Calculated properties

Ni4AlAs3 (space group P-6m2)
functional: r2SCAN meta-GGA
interband ε2 (0.5 eV): 78
interband ε2 (0.75 eV): 44
interband ε2 (1 eV): 30
interband ε2 (1.25 eV): 21
interband ε2 (1.5 eV): 19
interband ε2 (2 eV): 17

NbTe2I2 (space group C2/m)
functional: r2SCAN+rVV10
field gradient Vzz (Nb): 8.16 ×10²¹ V/m²
field gradient's asymmetry (Nb): 0.26
quadrupole coupling size (Nb): 63.1 MHz
highest NQR line (Nb): 10.5 MHz
field gradient Vzz (I): -39.4 ×10²¹ V/m²
field gradient's asymmetry (I): 0.88